DFT results

LDA run on TiPdB (space group P-3m1, No. 164) finished: density of states within about 0.2 eV of the Fermi level = 0.393 states/eV per atom
rMS-RPBEl run on tetra-auricupride (AuCu), uniaxially strained by +2% along [100], zero transverse strain finished: density of states within about 0.2 eV of the Fermi level = 0.283 states/eV per atom, mean Fermi velocity = 9.698 10⁵ m/s, uniaxial stress, positive in tension = 4.081 GPa
PBEsol run on Ti3PtN (space group Pm-3m) finished: density of states within about 0.2 eV of the Fermi level = 0.740 states/eV per atom, shear modulus (Hill average) = 101.0 GPa, Young's modulus (Hill average) = 262.8 GPa, elastic constant C11 = 410.4 GPa, elastic constant C12 = 123.8 GPa, elastic constant C44 = 79.73 GPa
optB88-vdW run on ordered TaSi1.5Ge0.5C2 (space group I-4m2, No. 119), -1.5% biaxial strain parallel to (110) finished: density of states within about 0.2 eV of the Fermi level = 0.547 states/eV per atom
PBEsol run on BaAl2Ga2 (space group I4/mmm, No. 139) finished: density of states within about 0.2 eV of the Fermi level = 0.257 states/eV per atom, Drude plasma energy (mean over directions) = 3.853 eV, Drude plasma energy (in the basal plane) = 4.303 eV, Drude plasma energy (along c) = 2.739 eV, resistivity times mean free path, ρλ (mean over directions) = 23.56 10⁻¹⁶ Ω m², resistivity times mean free path, ρλ (in the basal plane) = 19.59 10⁻¹⁶ Ω m²
vdW-DF-C09 run on IrNi2ZnB (space group P4/mmm) finished: density of states within about 0.2 eV of the Fermi level = 0.263 states/eV per atom
PBEsol run on PbGe (space group Pmm2, No. 25), at the lattice parameters of SnGe finished: density of states within about 0.2 eV of the Fermi level = 0.193 states/eV per atom
PBEsol run on Zr2TiNbN4 (space group I4/mmm, No. 139) finished: density of states within about 0.2 eV of the Fermi level = 0.428 states/eV per atom, shear modulus (Hill average) = 167.4 GPa, Young's modulus (Hill average) = 420.9 GPa, elastic constant C11 = 626.8 GPa, elastic constant C12 = 122.6 GPa, elastic constant C13 = 118.7 GPa